Calculated properties

| formula | space group | functional | remark | result |
|---|---|---|---|---|
| Nb$_5$Ni$_2$ | I4/mmm, tetragonal | HSE06 | - | volume 16 Å³ per atom |
| Nb6PdPt | Pm-3 | revTPSS | doubtful | density of states within about 0.2 eV of the Fermi level 1.202 states/eV per atom |